Computed values

compound & case & method & remark & result \\
\hline
clean hexagonal La$_{2}$O$_{3}$(0001) & O atom (in OH; bonded to H, and to 2 La of the surface; accepting an H bond from O) of reacted H2O2 (split into 2 × OH (on La)), coverage = 0.83/nm2 & HSE06 ΔSCF on r2SCAN+rVV10 geometries & its lab check passed, but had no case like this; other products may be lower; a little less sure, as it converged slowly & E$_{B}$(O 1s) (adsorbate-free surface E$_{vac}$ = 0, calibrated to one experimental line) 535.12 eV \\
bare (001) surface of monoclinic HfO$_{2}$ & O atom (bonded to C and Al, and to Hf of the surface) of intact adsorbed AlMe2(OiPr), coverage = 0.95/nm2 & PBEsol ΔSCF on r2SCAN+rVV10 geometries & its lab check passed, but had no case like this; the surface is metastable, as it has a lower form; at best metastable, as a reacted form is lower; a bond of the surface opens & E$_{B}$(O 1s) (adsorbate-free surface E$_{vac}$ = 0, calibrated to one experimental line) 537.63 eV; oxygen 1s core-electron binding energy shift (ΔCEBE) from the same level in the substrate 1.44 eV \\
hydroxylated wz-ZnO(0001) (5.6 μ-OH nm⁻²) & surface O atom (bonded to Zn, and to C of the adsorbate; accepting an H bond from O; 0.7 Å above the adsorbate-free surface's top heavy atom) beside intact adsorbed Mo(CO)6, coverage = 0.92/nm2 & r2SCAN ΔSCF on r2SCAN+rVV10 geometries & its lab check passed, but had no case like this; the slab has an unscreened polarization field; the slab's own field lowers the top's lines by roughly 0.2 eV against the substrate's; a bond of the surface opens & E$_{B}$(O 1s) (adsorbate-free surface E$_{vac}$ = 0, calibrated to one experimental line) 534.29 eV; oxygen 1s core-electron binding energy shift (ΔCEBE) from the same level in the substrate 1.02 eV; O 1s initial-state shift vs. the substrate line 0.42 eV \\
hydroxylated anatase TiO2(001), with 4.7 terminal OH per nm² & surface O atom (bonded to 2 H and Ti; donating an H bond to O; 0.1 Å above the adsorbate-free surface's top heavy atom) beside reacted SiH2I2 (split into H2ISi (on O) and I (on Ti)), coverage 0.78 per nm² & PBEsol ΔSCF on r2SCAN+rVV10 geometries & its lab check passed, but had no case like this; the real surface's full reconstruction is left out; other products may be lower & E$_{B}$(O 1s) (adsorbate-free surface E$_{vac}$ = 0, calibrated to one experimental line) 538.77 eV; oxygen 1s core-electron binding energy shift (ΔCEBE) from the same level in the substrate 3.09 eV \\
hydroxylated bixbyite In$_{2}$O$_{3}$(111) substrate with 3.4 × 10¹⁴ bridging OH groups/cm² & surface O atom (bonded to 2 In, and to Hf of the adsorbate; 0.4 Å below the adsorbate-free surface's top heavy atom) beside reacted Hf(NMe2)4 (turned into C8H25HfN4 (with H from the slab, on In and O)), coverage = 0.56/nm2 & PBEsol ΔSCF on r2SCAN+rVV10 geometries & its lab check passed, but had no case like this; other products may be lower & E$_{B}$(O 1s) (adsorbate-free surface E$_{vac}$ = 0, calibrated to one experimental line) 533.98 eV; oxygen 1s core-electron binding energy shift (ΔCEBE) from the same level in the substrate -0.07 eV \\
SiO$_{2}$(101) (α-cristobalite, single SiOH: 4.9 nm⁻²) & surface O atom (bonded to H and Si, and to Mn of the adsorbate; 0.1 Å above the adsorbate-free surface's top heavy atom) beside the adsorbed product of the step O-H* + MnCp2 → O-Mn(C5H5)* + CpH, coverage = 0.61/nm2 & PBEsol ΔSCF on r2SCAN+rVV10 geometries & its lab check passed, but had no case like this; the product may have lower forms & E$_{B}$(O 1s) (adsorbate-free surface E$_{vac}$ = 0, calibrated to one experimental line) 539.07 eV; oxygen 1s core-electron binding energy shift (ΔCEBE) from the same level in the substrate 1.13 eV \\
clean (110) surface of tungsten & O atom (in C3NiO3; bonded to C) of the adsorbed product of the step Ni(CO)4 → Ni(CO)3* + CO*, coverage = 0.88/nm2 & PBEsol ΔSCF on r2SCAN+rVV10 geometries & its lab check passed, but had no case like this; the product may have lower forms; a charge-transfer final state, so the main line may lie higher & O 1s binding energy (referenced to the Fermi level, calibrated to one measured line) 532.69 eV \\
OH-terminated m-ZrO$_{2}$($\bar{1}$11) (4.5 bridging OH nm⁻²) & O atom (bonded to C, and to Zr of the surface) of intact adsorbed acetone, coverage = 0.75/nm2 & r2SCAN ΔSCF on r2SCAN+rVV10 geometries & its lab check passed, but had no case like this; a bond of the surface opens & E$_{B}$(O 1s) (adsorbate-free surface E$_{vac}$ = 0, calibrated to one experimental line) 535.27 eV; oxygen 1s core-electron binding energy shift (ΔCEBE) from the same level in the substrate 0.61 eV; O 1s initial-state shift vs. the substrate line -0.10 eV; final-state contribution to the O 1s core-level shift relative to the substrate peak 0.71 eV \\
Si$_{0.5}$Ge$_{0.5}$(100) with all dimers as OH–Si–Ge–H, alternating in orientation along the row & surface O atom (bonded to H, Si and Ge; 1.4 Å below the adsorbate-free surface's top heavy atom) beside intact adsorbed RuO4, coverage = 0.82/nm2 & HSE06 ΔSCF on r2SCAN+rVV10 geometries & its lab check passed, but had no case like this; one random arrangement of the alloy; at best metastable, as a reacted form is lower; a bond of the surface opens & E$_{B}$(O 1s) (adsorbate-free surface E$_{vac}$ = 0, calibrated to one experimental line) 537.30 eV \\
bare β-Ga$_{2}$O$_{3}$ (010) surface & surface O atom (bonded to 2 Ga, and to Al of the adsorbate; 0.4 Å above the adsorbate-free surface's top heavy atom) beside reacted AlEt3 (split into C4H10Al (on Ga and O) and C2H5 (on Ga)), coverage = 0.73/nm2 & PBEsol ΔSCF on r2SCAN+rVV10 geometries & its lab check passed, but had no case like this; the surface is metastable, as it has a lower form; other products may be lower & E$_{B}$(O 1s) (adsorbate-free surface E$_{vac}$ = 0, calibrated to one experimental line) 537.75 eV; oxygen 1s core-electron binding energy shift (ΔCEBE) from the same level in the substrate 1.33 eV \\
bare TiN(100) & O atom (in C11H10Co2O5; bonded to C, and to Ti of the surface; O-C 1.19 Å, O-surface Ti 2.28 Å; one of 3 alike) of the adsorbed product of the step CCTBA → CO* + C11H10Co2O5* (CCTBA dissociates at its Co-C bond), coverage 0.86 per nm² & RPBE ΔSCF on r2SCAN+rVV10 geometries & its lab check passed, but had no case like this; the product may have lower forms & O 1s binding energy (referenced to the Fermi level, calibrated to one measured line) 532.83 eV \\
a-Al$_{2}$O$_{3}$ (7.2 OH/nm²) & surface O atom (bonded to 3 Al; accepting an H bond from O; 2.9 Å below the adsorbate-free surface's top heavy atom) beside intact adsorbed W(CO)6, coverage = 0.90/nm2 & r2SCAN ΔSCF on r2SCAN+rVV10 geometries & its lab check passed, but had no case like this; one small patch, and a learned potential made the glass; the surface is metastable, as it has a lower form; a bond of the surface opens & E$_{B}$(O 1s) (adsorbate-free surface E$_{vac}$ = 0, calibrated to one experimental line) 535.79 eV; oxygen 1s core-electron binding energy shift (ΔCEBE) from the same level in the substrate -0.24 eV; O 1s initial-state shift vs. the substrate line -0.25 eV; final-state contribution to the O 1s core-level shift relative to the substrate peak 0.01 eV \\
clean (111) surface of Cu$_{2}$O & surface O atom (bonded to Cu, and to C and Al of the adsorbate; 1.2 Å above the adsorbate-free surface's top heavy atom) beside reacted AlEt3 (split into C4H10Al (on Cu and O) and C2H5O (with O from the slab, with no bond to the surface)), coverage = 0.81/nm2 & r2SCAN ΔSCF on r2SCAN+rVV10 geometries & its lab check passed, but had no case like this; another termination may be more stable; the surface is metastable, as it has a lower form; other products may be lower & E$_{B}$(O 1s) (adsorbate-free surface E$_{vac}$ = 0, calibrated to one experimental line) 537.13 eV; oxygen 1s core-electron binding energy shift (ΔCEBE) from the same level in the substrate 1.39 eV; O 1s initial-state shift vs. the substrate line -0.03 eV; final-state contribution to the O 1s core-level shift relative to the substrate peak 1.42 eV \\
bare zinc-blende ZnS(110) & O atom (bonded to S and Zn of the surface; O-surface S 1.51 Å, O-surface Zn 1.96 Å; one of 2 alike) of reacted O3 (split into 3 × O (on S and Zn)), coverage = 0.82/nm2 & r2SCAN ΔSCF on r2SCAN+rVV10 geometries & its lab check passed, but had no case like this; other products may be lower & E$_{B}$(O 1s) (adsorbate-free surface E$_{vac}$ = 0, calibrated to one experimental line) 536.57 eV \\
clean (111) surface of platinum & O atom (bonded to H, and to 2 Pt of the surface) of intact adsorbed OH, coverage = 0.94/nm2 & RPBE ΔSCF on r2SCAN+rVV10 geometries & - & O 1s binding energy (referenced to the Fermi level, calibrated to one measured line) 530.49 eV \\
(0001)-oriented β-Si$_{3}$N$_{4}$ with surface concentrations of 6.0 × 10¹⁴ NH$_{2}$/cm² and 6.0 × 10¹⁴ NH/cm² & O atom (in a molecule with no bond to the surface; bonded to C and Si; one of 3 alike) of intact adsorbed (3-aminopropyl)triethoxysilane, coverage = 0.67/nm2 & HSE06 ΔSCF on r2SCAN+rVV10 geometries & its lab check passed, but had no case like this & E$_{B}$(O 1s) (adsorbate-free surface E$_{vac}$ = 0, calibrated to one experimental line) 536.66 eV \\
bare Al(111) & O atom (in C3NiO3; bonded to C; one of 3 alike) of the adsorbed product of the step Ni(CO)4 → Ni(CO)3* + CO*, coverage 0.91 per nm² & RPBE ΔSCF on r2SCAN+rVV10 geometries & its lab check passed, but had no case like this; the product may have lower forms & O 1s binding energy (referenced to the Fermi level, calibrated to one measured line) 532.85 eV \\
symmetrically dimerized bare diamond(100)(2×1) surface & O atom (bonded to H and C) of intact adsorbed acetic acid, coverage = 0.99/nm2 & HSE06 ΔSCF on r2SCAN+rVV10 geometries & a lower magnetic state wasn't used; at best metastable, as a reacted form is lower & E$_{B}$(O 1s) (adsorbate-free surface E$_{vac}$ = 0, calibrated to one experimental line) 537.65 eV \\
monoclinic HfO2(001) between Ti3AlC(001) electrodes & O atom (bonded to 3 Hf at 2.01 to 2.22 Å; 2.5 Å from the defect's centre; 4.9 Å into the monoclinic HfO2(001) from the electrode's outer plane) at F on O's site (2.7 Å into the monoclinic HfO2(001) from the electrode's outer plane) in a stack & PBEsol ΔSCF on r2SCAN geometries & atoms' shifts narrowly missed their lab check; one small model of the interface; atoms move off their sites; the stack's own moments are left out; the oxide's binding energies are probably too high & O 1s BE (vs. E$_{F}$, calibrated to one measured line) 531.38 eV \\
amorphous InGaZnO4 with 6.9 OH per nm² & surface O atom (bonded to Ga and In, and to Zr of the adsorbate; 0.4 Å below the adsorbate-free surface's top heavy atom) beside the adsorbed product of the step O-Zr(C5H5)(NMe2)2* + H2O → O-Zr(C5H5)(NMe2)(OH)* + HNMe2 (earlier: ZrCp(NMe2)3 binds at O-H and loses NMe2 as HNMe2), coverage 0.86 per nm² & HSE06 ΔSCF on r2SCAN+rVV10 geometries & its lab check passed, but had no case like this; one small patch, and a learned potential made the glass; the surface is metastable, as it has a lower form; the product may have lower forms & E$_{B}$(O 1s) (adsorbate-free surface E$_{vac}$ = 0, calibrated to one experimental line) 534.79 eV; oxygen 1s core-electron binding energy shift (ΔCEBE) from the same level in the substrate 0.25 eV \\
GaN(0001) with 75% OH and 25% H$_{2}$O on the top-layer Ga sites & surface O atom (bonded to H and Ga; accepting an H bond from O, donating an H bond to Cl; 0.1 Å below the adsorbate-free surface's top heavy atom) beside the adsorbed product of the step O-H* + Si2Cl6 → O-Si(SiCl3)Cl2* + HCl (SiCl3 = trichlorosilyl), coverage = 0.95/nm2 & r2SCAN ΔSCF on r2SCAN+rVV10 geometries & its lab check passed, but had no case like this; the slab has an unscreened polarization field; the surface is metastable, as it has a lower form; the slab's own field lowers the top's lines by roughly 0.2 eV against the substrate's; the product may have lower forms & E$_{B}$(O 1s) (adsorbate-free surface E$_{vac}$ = 0, calibrated to one experimental line) 536.24 eV \\
fluorinated bixbyite-type Y$_{2}$O$_{3}$(111) with 3.1 F atoms/nm² in bridge sites & surface O atom (bonded to 3 Y, and to Mo of the adsorbate; 0.2 Å below the adsorbate-free surface's top heavy atom) beside reacted MoO2Cl2 (split into ClMoO2 (on O and Y) and Cl (on Y)), coverage = 0.52/nm2 & PBEsol ΔSCF on r2SCAN+rVV10 geometries & its lab check passed, but had no case like this; other products may be lower & E$_{B}$(O 1s) (adsorbate-free surface E$_{vac}$ = 0, calibrated to one experimental line) 536.59 eV; oxygen 1s core-electron binding energy shift (ΔCEBE) from the same level in the substrate 2.37 eV \\